DFT results

| Compound | System | Functional | Remark | ΔE_ads (negative means binding) [eV] |
|---|---|---|---|---|
| HfF4 adsorbed on amorphous SiO2 with 4.1 Si-CH3 per nm² | coverage 0.69 per nm², intact | rev-vdW-DF2//r2SCAN+rVV10 | not checked against measurements; one small patch, and a learned potential made the glass | -0.72 |
| TaCl₅ on 1 ML CH₃-capped Si(111) (one CH₃ atop each top Si) | coverage 0.87 per nm², intact | HSE06-D3//r2SCAN+rVV10 | not checked against measurements; the gap nearly closes, so it's sensitive to the cell and method | -0.49 |